r²SCAN run on Hf3ZrN2 (C2/m), (10-1) surface finished: surface energy = 1.8 J/m²
r²SCAN+rVV10 run on ZrMg2N2 (P-3m1, trigonal) finished: shear modulus = 63 GPa, Young's modulus = 161 GPa